DD-PBE0 on HSE06 geometries gives the C–vacancy pair (C_Si–Vac_Si) in silicon (Si) (charge +1, spin 1/2, about C3v symmetry, nucleus: Si with 4 Si at 2.35 to 2.41 Å, 3.75 Å from the atom with the most spin, mean of 6 alike) (remark: sensitive to the k-mesh; the isotropic part lacks core polarization) an isotropic hyperfine interaction with the ²⁹Si nucleus of -6.19 MHz and an axial spin-dipolar term b of the ²⁹Si A-tensor (A∥ = a_iso + 2b) of -1.48 MHz. r2SCAN on HSE06 geometries predicts that the F-O pair (F_C–O_i) in 4H-silicon carbide in No. 186 (4H polytype, charge 0, spin 1/2, on the quasi-cubic site of C, about Cs symmetry, nucleus: Si with 4 C at 1.89 to 1.91 Å, 3.15 Å from the atom with the most spin) (remark: probably depends on the cell's size; the isotropic part lacks core polarization) has an isotropic hyperfine interaction with the ²⁹Si nucleus of -106 MHz and an axial spin-dipolar term b of the ²⁹Si A-tensor (A∥ = a_iso + 2b) of -0.74 MHz.